First-principles data

| formula | space group | method | result |
|---|---|---|---|
| La3Al2VO9 | C2/m | r2SCAN+U | energy above hull 24 meV/atom; density 6.56 g/cm³ |
| SnGe<sub>2</sub>Se<sub>2</sub>S | Cmc2<sub>1</sub>, orthorhombic | r2SCAN+rVV10 | mean Bader charge (Sn) 0.92 e; mean Bader charge (Ge) 0.76 e; mean Bader charge (Se) -0.74 e; mean Bader charge (S) -0.95 e |
| CaNiNb2N4 | Cmcm | r2SCAN | site moments (Ni) 0.09 μB |
| Rb2NaCo(CN)6 | P21/c | r2SCAN | electron density of states mass 19 m_e; effective density of conduction states at 300 K 2e+21 per cm³; distance to the next conduction band 0.00 eV; hole mass 15 m_e; hole density of states mass 15 m_e; effective density of valence states at 300 K 1.5e+21 per cm³ |
| CuSbS | Pnma, orthorhombic | r2SCAN | shear modulus 26.8 GPa; Young's modulus 70.4 GPa; Poisson ratio 0.31; density 5.36 g/cm³; hydrostatic bulk modulus 63.1 GPa; universal anisotropy index 0.94 |
| YRhBC | P4/nmm | r2SCAN | formation energy -0.63 eV per atom |
| LiGdMnO3 | Cmcm | HSE06 | calculated band gap 1.04 eV |
| ScCuIn<sub>2</sub> | Cmcm, orthorhombic | r2SCAN | permittivity at 633 nm (ε1) 0.51; permittivity at 633 nm (ε2) 20 |
| Ti2Fe4Ga3 | P-3m1 | r2SCAN | mean Bader basin volume (Ti) 10.0 Å³; mean Bader basin volume (Fe) 13.6 Å³; mean Bader basin volume (Ga) 14.5 Å³ |
| K<sub>2</sub>HfBr<sub>2</sub>Cl<sub>4</sub> | C2/m, monoclinic | r2SCAN+rVV10 | field gradient Vzz (Cl) 4.73 ×10²¹ V/m²; field gradient's asymmetry (Cl) 0.04; quadrupole coupling size (Cl) 9.34 MHz; highest NQR line (Cl) 4.67 MHz |
| ScFe<sub>8</sub>Al<sub>3</sub> | P3m1, trigonal | r2SCAN | formation energy -0.09 eV per atom |
| Sc<sub>3</sub>Ni<sub>2</sub>In | P4/mmm, tetragonal | r2SCAN | colour CIELAB (L*) 70; colour CIELAB (a*) 0.00; colour CIELAB (b*) -1; colour CIELAB (C*) 1 |
| FeV(PO<sub>4</sub>)<sub>2</sub>F<sub>2</sub> | P-1, triclinic | r2SCAN+U | hole mass (at 4° from [01−1]) 1.4 m_e; hole mass (at 22° from [1−1−1]) 13 m_e; hole mass (at 12° from [111]) 20 m_e |
| FrHgCmSe<sub>3</sub> | Cmcm, orthorhombic | r2SCAN+rVV10 | nearest neighbours (Hg–Se) 2.60 Å; nearest neighbours (Cm–Se) 2.95 Å; nearest neighbours (Fr–Se) 3.67 Å |
| K<sub>2</sub>AmTe<sub>3</sub>O<sub>12</sub> | R-3m, rhombohedral | r2SCAN | calculated least direct gap 1.24 eV; calculated band gap with spin-orbit coupling 0.68 eV |
| BaCuNpSe<sub>3</sub> | P2<sub>1</sub>/m, monoclinic | r2SCAN+rVV10 | sizes of spin moments (with spin-orbit coupling, Np) 3.55 μB; net spin moment (with spin-orbit coupling) 3.88 μB per formula unit |
| NaSi<sub>3</sub>As<sub>3</sub> | Pbam, orthorhombic | r2SCAN | nearest neighbours (Si–Si) 2.32 Å; nearest neighbours (Si–As) 2.34 Å; nearest neighbours (Na–Si) 3.26 Å |
| Rb<sub>2</sub>BiNpS<sub>4</sub> | P2/m, monoclinic | r2SCAN+rVV10 | net magnetic moment 0.00 μB per atom |
| AuAlS<sub>2</sub> | Cmme, orthorhombic | r2SCAN+rVV10 | hole density of states mass 2.5 m_e; effective density of valence states at 300 K 1e+20 per cm³; distance to the next valence band 0.20 eV |
| Tl<sub>2</sub>CeNpO<sub>6</sub> | Fm-3m, cubic | r2SCAN | electron density of states mass 38 m_e; effective density of conduction states at 300 K 5.9e+21 per cm³; distance to the next conduction band of its spin 0.00 eV; hole mass 10 m_e; hole density of states mass 13 m_e; effective density of valence states at 300 K 1.2e+21 per cm³ |
| Ag<sub>10</sub>Si<sub>3</sub>S<sub>11</sub> | P-1, triclinic | r2SCAN shifted to the HSE06 gap | refractive index at long wavelengths 2.52; electronic permittivity 6.35; refractive index at 589 nm 2.69; birefringence at long wavelengths 0.070; birefringence at 589 nm 0.093; onset of direct absorption at 1 per μm 2.69 eV |
| NbO(AsO<sub>4</sub>) | Pnma, orthorhombic | r2SCAN | hole mass (along b) 1.0 m_e; hole mass (along c) 14 m_e; hole mass (along a) 28 m_e |
| AgClF2 | P-1 | r2SCAN+rVV10 | electron mass (at 6° from [110]) 1.5 m_e; electron mass (at 10° from [011]) 11 m_e |
| LiBaMnS<sub>3</sub> | P2<sub>1</sub>/m, monoclinic | r2SCAN | distance to the next valence band of its spin 0.00 eV |